Computed values

HfSnTeSSe2 (P1)
functional: r2SCAN
formation energy referenced to the C2 phases of HfSnS₂Se₂ and HfSnTe₂Se₂: 3.304 meV atom⁻¹